Simulation summary

formula, system, method, remark, Bader charge on Se at the site of attack [e], leaving Se Bader charge [e], Bader charge q of the F from the incoming molecule [e], Bader charge on the transferred H atom [e]
amorphous GeSe2, "reaction Se-Se + HF → Se-F + H-Se of one molecule with one Se-Se bond, at one 2.36 Å bond picked as typical, with the attacked Se bonded to 1 Se and 1 Ge, and the leaving Se to 1 Ge and 1 Se at an angle of 98° to the bond, with the molecule beside it, before it reacts", r2SCAN+rVV10, a learned potential made the glass, -0.23, -0.27, -0.79, 0.71